DFT results

GeHo₂MgO₆(112̄) [P2₁/c], against: GaAs / band alignment (HSE06, as a correction to r²SCAN) (remark: 4f levels left out) / HSE06 conduction band offset relative to GaAs 2.53 eV / HSE06 hole injection barrier from GaAs 2.82 eV / HSE06 limiting barrier height from GaAs at the most stable surface 2.53 eV
Ba₄CaCd₃Mo₄O₂₄Sr₄(113) [P1̄], against: GaAs / band alignment (HSE06, as a correction to r²SCAN) (remark: about 1.7 eV more on a face of like energy) / HSE06 conduction band offset relative to GaAs 0.85 eV
Gd2MgHfO6 [Ibca], (111) surface / band alignment (HSE06, as a correction to r²SCAN) / HSE06 conduction band offset relative to GaAs 2.30 eV / HSE06 hole injection barrier from GaAs 1.43 eV / HSE06 limiting barrier height from GaAs at the most stable surface 1.43 eV
Dy2MgGeO6 [P21/c], (010) surface, against: GaAs / band alignment (HSE06, as a correction to r²SCAN) (remark: 4f levels left out) / HSE06 conduction band offset relative to GaAs 2.86 eV / HSE06 hole injection barrier from GaAs 2.50 eV / HSE06 limiting barrier height from GaAs at the most stable surface 2.50 eV
HfLaO₆Ta(201) [P2₁2₁2₁], against: GaAs / band alignment (HSE06, as a correction to r²SCAN) / HSE06 conduction band offset relative to GaAs 2.46 eV / HSE06 hole injection barrier from GaAs 1.85 eV / HSE06 limiting barrier height from GaAs at the most stable surface 1.85 eV
Ca₂ErO₆Ta(001) [P2₁/c] / band alignment (HSE06, as a correction to r²SCAN) (remark: from the mean of two faces 1.2 eV apart; about 1.1 eV less on a face of like energy; 4f levels left out) / HSE06 conduction band offset relative to GaAs 3.27 eV
O₅Sc₂Zr(101̄) [C2/c], against: GaAs / band alignment (HSE06, as a correction to r²SCAN) (remark: about 0.6 eV less on a face of like energy) / HSE06 conduction band offset relative to GaAs 1.52 eV / HSE06 limiting barrier height from GaAs at the most stable surface 1.52 eV
HfLa₂NiO₆(010) [P2₁/c], against: GaAs / band alignment (HSE06, as a correction to r²SCAN+U) (remark: about 1.1 eV more on a face of like energy) / HSE06 conduction band offset relative to GaAs 2.93 eV
O₅Sc₂Ti(110) [Cmc2₁] / band alignment (HSE06, as a correction to r²SCAN) / HSE06 conduction band offset relative to GaAs 1.53 eV / HSE06 hole injection barrier from GaAs 2.11 eV / HSE06 limiting barrier height from GaAs at the most stable surface 1.53 eV
O₇Y₂Zr₂ pyrochlore(211), against: GaAs / band alignment (HSE06, as a correction to r²SCAN) (remark: a learned potential puts a cut that couldn't be used 0.30 J/m² lower) / HSE06 conduction band offset relative to GaAs 2.53 eV / HSE06 hole injection barrier from GaAs 0.53 eV / HSE06 limiting barrier height from GaAs at the most stable surface 0.53 eV
CdMoO₆Sr₂(010) [P2₁/c], against: GaAs / band alignment (HSE06, as a correction to r²SCAN) / HSE06 conduction band offset relative to GaAs 0.62 eV / HSE06 hole injection barrier from GaAs 1.84 eV / HSE06 limiting barrier height for carriers from GaAs 0.62 eV
Ba₂MoO₅(010) [Pna2₁], against: GaAs / band alignment (HSE06, as a correction to r²SCAN+U) (remark: about 1.0 eV less on a face of like energy) / HSE06 conduction band offset relative to GaAs 3.33 eV